Simulation summary

Crystal  System  Functional  Remark  E(TS) − E(adsorbed state) [eV]  TS energy relative to separated reactants [eV]  Reverse barrier height referenced to the adsorbed products [eV]  Maximum energy climb along the path through desorption, from any state to a later one [eV]
a-SiO2 surface, OH coverage 4.1 nm⁻²  etch step (*O)2Si(OH)2 + HF(g) + H2O(g) → (*O)2SiF(OH) + H2O(g) + H2O(g) (HF replacing OH, with H2O as the proton's relay), at a site where one Si atom starts bonded to O at 1.60, O at 1.63, O at 1.64, O at 1.64 Å, 1.45 nm² cell  HSE06-D3(BJ)//r2SCAN+rVV10  r2SCAN+rVV10 missed its lab check on barriers; one patch of a glass that a learned potential made; one site of one small amorphous model; the surface is metastable, as it has a lower form  0.77  -0.59  0.35  1.24